DFT results

## B4PAs2Sb (R3m), Ge substituting for B (next to 4 As), 1 in 16
PBEsol+D3 results
remark: doubtful: it includes the strain energy of another functional's geometry
ΔE_sub: 2.07 eV

## AgTeO3 (P21/m), As dopant on a Te site (As_Te) (6-fold site), 1 in 8
r²SCANh results
calculated largest gap near EF: 2.005 eV
calculated energy gap between occupied and unoccupied states: 0.000 eV
net spin magnetic moment per cell: 1 μB
largest on-site spin moment: 0.209 μB

## Al2InNP2 (100) surface (Imm2), 3.8 Å film
DFT-LDA results
remark: doubtful: it includes the strain energy of another functional's geometry
surface energy σ: 0.83 J/m^2

## ZnCu2Au (I4/mmm), Pd dopant on an Au site (Pd_Au), 1 in 8
DFT (PBEsol) results
ΔE_sub: -0.38 eV